Simulation summary

Formula & Symmetry & Case & Method & Remark & Result \\
\hline
tetragonal Sr$_{2}$MgPd$_{3}$Ge$_{4}$ & P$\bar{4}$m2 & V$_{Ge}$ (q = 0) center (site 1 of 3), 30-atom cell, from the pure elements & r2SCAN meta-GGA & - & defect formation energy 0.99 eV \\
Ni5Al3 & Pbam & (100) surface, 9.9 Å film & HSE06 hybrid DFT & - & density of states within about 0.2 eV of the Fermi energy 0.396 states/eV per atom \\
monoclinic Se$_{4}$TeO & C2 & - & rev-vdW-DF2 & - & formation energy from the elements -0.06 eV atom⁻¹ \\
trigonal Fe$_{6}$SiGe$_{2}$ & P31m & V$_{Fe}$ (q = 0) center (13-fold site), 27-atom cell, from the pure elements & DFT (PBEsol) & - & defect formation energy 1.04 eV \\
cubic Cs$_{2}$NpBr$_{6}$ & Fm$\bar{3}$m & (111) surface plane, 19.0 Å film & r2SCAN meta-GGA & doubtful: it includes the strain energy of another functional's geometry & surface formation energy -0.19 J/m² \\
orthorhombic Ni$_{6}$Co$_{5}$Al & Immm & - & EAM (force field) & - & cell volume per atom 11.4 Å³ per atom \\
tetragonal Fr$_{2}$MoOCl$_{5}$ & I4mm & (100) surface plane, 7.3 Å film & r2SCAN meta-GGA & - & E$_{vac}$ − E$_{CBM}$ 4.23 eV \\
tetragonal Au$_{7}$AgIn$_{2}$Sb$_{2}$ & I4/mmm & P$_{Sb}$ center, 1 in 4 & DFT (PBEsol) & - & unit-cell edge length a 3.936 Å; unit-cell edge length c 32.95 Å; average nearest-neighbor distance at the 5-coordinate dopant site 2.729 Å; relative change in volume per atom -2.051 % \\
Mg2RhAl4Ge2 & C2/m & neutral Ge vacancy, 36-atom cell & DFT-LDA & - & density of states within about 0.4 eV of the Fermi energy 0.279 states/eV per atom \\
monoclinic ordered ZnS$_{0.5}$Se$_{0.5}$ & Cm & Te$_{S}$ center (site 1 of 3), 1 in 9 & DD-r2SCANH & - & calculated largest spacing between adjacent energy levels near the Fermi level 2.981 eV; calculated HOMO-LUMO gap 2.981 eV \\
Sc$_{5}$NiAg$_{4}$ & - & (110) thin film, about 9 Å thick (on the ordered crystal's own axes) & BEEF-vdW & - & vacuum work function 3.63 eV \\
fcc Cu & - & substitutional vanadium, 12.5% V & DFT-LDA & - & density of states within about 0.4 eV of the Fermi energy 0.674 states/eV per atom; spin polarisation in the vicinity of the Fermi level 39.50 %; cell spin magnetic moment 2.673 μ_B; highest spin magnetic moment among all atomic sites 1.837 μ_B \\
Mg2TiIn3S8 & R-3m & neutral S vacancy (next to 3 In and 1 Mg), 28-atom cell & HSEsol & - & calculated HOMO-LUMO gap 1.453 eV; cell spin magnetic moment 2 μ_B; highest spin magnetic moment among all atomic sites 0.858 μ_B \\
Ni6AuAg3In2 & P3m1 & neutral Ag vacancy (site 2 of 3), 36-atom cell & HSE06 hybrid DFT & - & density of states within about 0.4 eV of the Fermi energy 0.506 states/eV per atom \\
Zr10Ga3Bi3 & P-62m & - & HSE06 hybrid DFT & - & density of states within about 0.4 eV of the Fermi energy 0.451 states/eV per atom \\
hexagonal MoVS$_{2}$Se$_{2}$ & P$\bar{6}$m2 & Sb$_{Mo}$ center, 1 in 4 & SOGGA & doubtful & cell spin magnetic moment 2.797 μ_B \\
Rb2TiBr4I2 & C2/m & (010) surface, 3.7 Å film & HSE06 hybrid DFT & - & ionization potential (IP) 6.69 eV \\
orthorhombic BaSrCa$_{2}$Sb$_{2}$O & Imm2 & - & DFT (PBEsol) & - & CBM effective mass 0.17 mₑ \\
monoclinic VP$_{4}$ & C2/c & - & DFT (PBEsol) & - & density of states within about 0.4 eV of the Fermi energy 0.439 states/eV per atom \\
tetragonal Fe$_{8}$Pt & I4/mmm & (100) surface plane, 17.1 Å film & vdW-DF2 & - & density of states within about 0.2 eV of the Fermi energy 1.210 states/eV per atom; spin polarisation in the vicinity of the Fermi level -0.41 %; highest spin magnetic moment among all atomic sites 2.750 μ_B \\
orthorhombic BaAg$_{2}$Sb$_{2}$ & Cmme & Ca$_{Ba}$ center, 1 in 6 & PET-OMat-S (machine-learned potential) & - & substitution energy E$_{sub}$ 0.89 eV \\
orthorhombic Mg$_{4}$YCu & Cmmm & Al$_{Mg}$ center (site 6 of 6), 1 in 32 & r2SCAN meta-GGA & - & unit-cell edge length a 13.38 Å; lattice constant b 20.07 Å; unit-cell edge length c 3.904 Å; average nearest-neighbor distance at the 12-coordinate dopant site 3.158 Å; relative change in volume per atom -0.787 % \\
Nb$_{2}$GaC MAX phase & - & Li$_{Ga}$ center, 1 in 8 & DFT (PBEsol) & - & substitution energy E$_{sub}$ 1.54 eV \\
tetragonal AgGaS$_{2}$ & - & Au$_{Ag}$ center, 1 in 8 & optB88-vdW & doubtful: it includes the strain energy of another functional's geometry & substitution energy E$_{sub}$ 0.77 eV \\